Simulation summary

DFT-PBE run on AlCl3, isolated sheet finished: conduction band minimum below the vacuum level = 2.49 eV
DFT (r2SCAN) run on YTaO4 (P21), (001) slab, 10.8 Å film finished: conduction band minimum below the vacuum level = 0.72 eV
HSE06@PBE run on In2AlP3 (I-4m2), (100) slab, 6.1 Å film finished: conduction band minimum below the vacuum level = 4.61 eV
hybrid DFT (HSE06) run on HfTiO4 (P21212), (010) slab, 10.1 Å film finished: conduction band minimum below the vacuum level = 3.39 eV
HSE06@PBE run on baddeleyite (ZrO2), (010) slab, 7.9 Å film finished: conduction band minimum below the vacuum level = 1.35 eV [experiment: ZrO2 (phase not stated): electron affinity 2.4 eV]
vdW-DF2 run on W2MoS3Se3 (Cm), isolated sheet, 2 layers (remark: doubtful) finished: conduction band minimum below the vacuum level = 4.82 eV
DFT (r2SCAN) run on MgZnO2 (P3m1), (11-20) slab, 9.9 Å film finished: conduction band minimum below the vacuum level = 3.24 eV
DFT (LDA) run on ScInN2 (R-3m), (11-20) slab, 6.5 Å film finished: conduction band minimum below the vacuum level = 4.63 eV
WC run on zinc-blende SiGe (F-43m), (110) slab, 5.9 Å film, hydrogen-capped finished: conduction band minimum below the vacuum level = 3.24 eV
DFT-PBE run on CrCl3, isolated sheet finished: conduction band minimum below the vacuum level = 4.55 eV
DFT-PBEsol run on monoclinic SrCrO4, (001) slab, 6.9 Å film (remark: doubtful) finished: conduction band minimum below the vacuum level = 4.80 eV
LAK run on GeSe, sheet finished: conduction band minimum below the vacuum level = 3.12 eV
DFT-PBE run on MgZn3O4 (Cm), (010) surface, 8.2 Å film finished: conduction band minimum below the vacuum level = 4.21 eV
HSE06@PBE run on ferroelectric orthorhombic HfO2, (100) slab, 7.8 Å film finished: conduction band minimum below the vacuum level = 2.53 eV [experiment: HfO2 (phase not stated): electron affinity 2.5 eV]
DFT (LDA) run on Al2InGa3Sb6 (Cm), (010) slab, 6.6 Å film finished: conduction band minimum below the vacuum level = 4.86 eV
DFT-PBEsol run on BiSb3O4Br4, sheet (remark: doubtful) finished: conduction band minimum below the vacuum level = 4.81 eV